At the PBEsol + SOC level, LaPdHg in P-62m shows an rms electron speed at EF of 0.36 ×10⁶ m/s, a logarithmic average phonon frequency ω_log of 9.1 meV, an Allen–Dynes root-mean-square phonon frequency ω2 of 11 meV, an Eliashberg function moment 2∫ω α²F(ω) dω of 51 meV², a phonon energy ħω where cumulative λ(ω) reaches λ/2 of 9.9 meV and a highest phonon energy ħω_max of 19 meV.

According to r2SCAN, YRhZn in Pnma has an rms electron speed at EF of 0.47 ×10⁶ m/s, a logarithmic average phonon frequency ω_log of 12 meV, an Allen–Dynes root-mean-square phonon frequency ω2 of 14 meV, an Eliashberg function moment 2∫ω α²F(ω) dω of 82 meV², a phonon energy ħω where cumulative λ(ω) reaches λ/2 of 13 meV and a highest phonon energy ħω_max of 25 meV.

At the r2SCAN level, NaCl-type hafnium(IV) carbide shows an rms electron speed at EF of 0.74 ×10⁶ m/s, a spin-summed density of states at the Fermi energy of 0.12 per eV per atom, a λ of 0.19, an electron-phonon coupling parameter for transport of 0.21, a λtr-weighted median phonon energy of 58 meV and a phonon energy ħω below which 50% of the resistivity ρ(77 K) arises of 17 meV.

According to r2SCAN, Mg4Rh7P6 in Im-3m has an rms electron speed at EF of 0.32 ×10⁶ m/s, a logarithmic average phonon frequency ω_log of 22 meV, an Allen–Dynes root-mean-square phonon frequency ω2 of 27 meV, an Eliashberg function moment 2∫ω α²F(ω) dω of 260 meV², a phonon energy ħω where cumulative λ(ω) reaches λ/2 of 22 meV and a highest phonon energy ħω_max of 48 meV.

At the PBEsol + SOC level, Ta2Co in I4/mcm shows an rms electron speed at EF of 0.29 ×10⁶ m/s, a logarithmic average phonon frequency ω_log of 16 meV, an Allen–Dynes root-mean-square phonon frequency ω2 of 19 meV, an Eliashberg function moment 2∫ω α²F(ω) dω of 170 meV², a phonon energy ħω where cumulative λ(ω) reaches λ/2 of 14 meV and a highest phonon energy ħω_max of 41 meV.

According to r2SCAN, SmRhZn in Pnma has an rms electron speed at EF of 0.49 ×10⁶ m/s, a logarithmic average phonon frequency ω_log of 11 meV, an Allen–Dynes root-mean-square phonon frequency ω2 of 13 meV, an Eliashberg function moment 2∫ω α²F(ω) dω of 67 meV², a phonon energy ħω where cumulative λ(ω) reaches λ/2 of 12 meV and a highest phonon energy ħω_max of 23 meV.

At the PBEsol + SOC level, Ta8Rh in I4/mmm shows an rms electron speed at EF of 0.47 ×10⁶ m/s, a logarithmic average phonon frequency ω_log of 14 meV, an Allen–Dynes root-mean-square phonon frequency ω2 of 16 meV, an Eliashberg function moment 2∫ω α²F(ω) dω of 120 meV², a phonon energy ħω where cumulative λ(ω) reaches λ/2 of 15 meV and a highest phonon energy ħω_max of 24 meV.

According to r2SCAN, Pd5Si2 in C2/c has an rms electron speed at EF of 0.52 ×10⁶ m/s, a logarithmic average phonon frequency ω_log of 9.9 meV, an Allen–Dynes root-mean-square phonon frequency ω2 of 17 meV, an Eliashberg function moment 2∫ω α²F(ω) dω of 120 meV², a phonon energy ħω where cumulative λ(ω) reaches λ/2 of 8.9 meV and a highest phonon energy ħω_max of 50 meV.

According to PBEsol + SOC, Hf2RhAu3 in P4mm has an rms electron speed at EF of 0.39 ×10⁶ m/s, a logarithmic average phonon frequency ω_log of 7.3 meV, an Allen–Dynes root-mean-square phonon frequency ω2 of 10 meV, an Eliashberg function moment 2∫ω α²F(ω) dω of 55 meV², a phonon energy ħω where cumulative λ(ω) reaches λ/2 of 8.0 meV and a highest phonon energy ħω_max of 23 meV.

At the PBEsol + SOC level, LaHf2Ir2 in I4/mmm shows an rms electron speed at EF of 0.33 ×10⁶ m/s, a logarithmic average phonon frequency ω_log of 9.5 meV, an Allen–Dynes root-mean-square phonon frequency ω2 of 12 meV, an Eliashberg function moment 2∫ω α²F(ω) dω of 75 meV², a phonon energy ħω where cumulative λ(ω) reaches λ/2 of 9.6 meV and a highest phonon energy ħω_max of 24 meV.

At the r2SCAN level, ScRhIrSi2 in I-4m2 shows an rms electron speed at EF of 0.53 ×10⁶ m/s, a logarithmic average phonon frequency ω_log of 20 meV, an Allen–Dynes root-mean-square phonon frequency ω2 of 28 meV, an Eliashberg function moment 2∫ω α²F(ω) dω of 270 meV², a phonon energy ħω where cumulative λ(ω) reaches λ/2 of 18 meV and a highest phonon energy ħω_max of 67 meV.

According to r2SCAN, ScZrBi in P4/nmm has an rms electron speed at EF of 0.34 ×10⁶ m/s, a logarithmic average phonon frequency ω_log of 12 meV, an Allen–Dynes root-mean-square phonon frequency ω2 of 16 meV, an Eliashberg function moment 2∫ω α²F(ω) dω of 120 meV², a phonon energy ħω where cumulative λ(ω) reaches λ/2 of 15 meV and a highest phonon energy ħω_max of 29 meV.

At the PBEsol + SOC level, CsCl-type CaHg shows an rms electron speed at EF of 0.71 ×10⁶ m/s, a logarithmic average phonon frequency ω_log of 7.2 meV, an Allen–Dynes root-mean-square phonon frequency ω2 of 11 meV, an Eliashberg function moment 2∫ω α²F(ω) dω of 45 meV², a phonon energy ħω where cumulative λ(ω) reaches λ/2 of 6.0 meV and a highest phonon energy ħω_max of 23 meV.

According to r2SCAN, LaMg2Pd in Cmcm has an rms electron speed at EF of 0.40 ×10⁶ m/s, a logarithmic average phonon frequency ω_log of 11 meV, an Allen–Dynes root-mean-square phonon frequency ω2 of 15 meV, an Eliashberg function moment 2∫ω α²F(ω) dω of 85 meV², a phonon energy ħω where cumulative λ(ω) reaches λ/2 of 9.9 meV and a highest phonon energy ħω_max of 31 meV.

According to r2SCAN, Hf3Si2 in P4/mbm has an rms electron speed at EF of 0.36 ×10⁶ m/s, a logarithmic average phonon frequency ω_log of 18 meV, an Allen–Dynes root-mean-square phonon frequency ω2 of 24 meV, an Eliashberg function moment 2∫ω α²F(ω) dω of 230 meV², a phonon energy ħω where cumulative λ(ω) reaches λ/2 of 16 meV and a highest phonon energy ħω_max of 52 meV.

According to r2SCAN, NiGa2 in I4/mmm has an rms electron speed at EF of 0.86 ×10⁶ m/s, a logarithmic average phonon frequency ω_log of 15 meV, an Allen–Dynes root-mean-square phonon frequency ω2 of 18 meV, an Eliashberg function moment 2∫ω α²F(ω) dω of 120 meV², a phonon energy ħω where cumulative λ(ω) reaches λ/2 of 15 meV and a highest phonon energy ħω_max of 39 meV.

According to r2SCAN, Hf3C2N in Immm has an rms electron speed at EF of 0.95 ×10⁶ m/s, a logarithmic average phonon frequency ω_log of 35 meV, an Allen–Dynes root-mean-square phonon frequency ω2 of 50 meV, an Eliashberg function moment 2∫ω α²F(ω) dω of 920 meV², a phonon energy ħω where cumulative λ(ω) reaches λ/2 of 28 meV and a highest phonon energy ħω_max of 86 meV.

At the r2SCAN level, BaZnGe in P63/mmc shows an rms electron speed at EF of 0.47 ×10⁶ m/s, a spin-summed density of states at the Fermi energy of 0.17 per eV per atom, a λ of 0.19, an electron-phonon coupling parameter for transport of 0.21, a λtr-weighted median phonon energy of 12 meV and a phonon energy ħω below which 50% of the resistivity ρ(77 K) arises of 10 meV.

At the r2SCAN level, Zr3Si2 in P4/mbm shows an rms electron speed at EF of 0.34 ×10⁶ m/s, a logarithmic average phonon frequency ω_log of 22 meV, an Allen–Dynes root-mean-square phonon frequency ω2 of 26 meV, an Eliashberg function moment 2∫ω α²F(ω) dω of 270 meV², a phonon energy ħω where cumulative λ(ω) reaches λ/2 of 21 meV and a highest phonon energy ħω_max of 50 meV.

At the r2SCAN level, Sr4Bi3 in I-43d shows an rms electron speed at EF of 0.23 ×10⁶ m/s, a logarithmic average phonon frequency ω_log of 6.8 meV, an Allen–Dynes root-mean-square phonon frequency ω2 of 8.6 meV, an Eliashberg function moment 2∫ω α²F(ω) dω of 34 meV², a phonon energy ħω where cumulative λ(ω) reaches λ/2 of 6.6 meV and a highest phonon energy ħω_max of 15 meV.

According to r2SCAN, Y8Si11 in Imm2 has an rms electron speed at EF of 0.38 ×10⁶ m/s, a logarithmic average phonon frequency ω_log of 21 meV, an Allen–Dynes root-mean-square phonon frequency ω2 of 26 meV, an Eliashberg function moment 2∫ω α²F(ω) dω of 240 meV², a phonon energy ħω where cumulative λ(ω) reaches λ/2 of 19 meV and a highest phonon energy ħω_max of 54 meV.

At the r2SCAN level, PrCuIn in P-62m shows an rms electron speed at EF of 0.34 ×10⁶ m/s, a logarithmic average phonon frequency ω_log of 10 meV, an Allen–Dynes root-mean-square phonon frequency ω2 of 12 meV, an Eliashberg function moment 2∫ω α²F(ω) dω of 57 meV², a phonon energy ħω where cumulative λ(ω) reaches λ/2 of 10 meV and a highest phonon energy ħω_max of 22 meV.

According to r2SCAN, Sr2Cu6P5 in I4/mmm has an rms electron speed at EF of 0.55 ×10⁶ m/s, a logarithmic average phonon frequency ω_log of 11 meV, an Allen–Dynes root-mean-square phonon frequency ω2 of 18 meV, an Eliashberg function moment 2∫ω α²F(ω) dω of 130 meV², a phonon energy ħω where cumulative λ(ω) reaches λ/2 of 8.8 meV and a highest phonon energy ħω_max of 44 meV.

At the PBEsol + SOC level, AgAuZn2 in Fm-3m shows an rms electron speed at EF of 1.39 ×10⁶ m/s, a logarithmic average phonon frequency ω_log of 7.5 meV, an Allen–Dynes root-mean-square phonon frequency ω2 of 11 meV, an Eliashberg function moment 2∫ω α²F(ω) dω of 54 meV², a phonon energy ħω where cumulative λ(ω) reaches λ/2 of 7.3 meV and a highest phonon energy ħω_max of 23 meV.